shorted ZnO thin-film capacitor (wurtzite structure, (0001) orientation) with MoN(0001) electrodes terminated by nitrogen, 8 cation layers thick, NiAs-type MoN strained to match the film, abrupt interfaces, single domain by LDA on r²SCAN+rVV10 geometries (remark: not checked against measurements; an electrode reconstructed; carriers spilled into the film in r2SCAN+rVV10, so barriers and fields reflect a pinned band edge, not the interface) -> electric field across the film thickness (negative when opposing the polarisation) -2.8 MV/cm